First-principles data

crystal	symmetry	case	theory	estimated energy of the trivalent cerium 5d state below the bottom of the conduction band [eV]
NaGdI4	P2/c, no. 13	-	PBEsol, at the ground state's structure	0.90
CaAlBO4	Pnma, no. 62	-	PBEsol, at the ground state's structure	1.14
pyrochlore Y2Ge2O7	Fd-3m	-	r2SCAN+U, at the ground state's structure	-0.38
LiSrGaN2	C2/m, no. 12	site: Sr1	r2SCAN+U, at the ground state's structure	0.08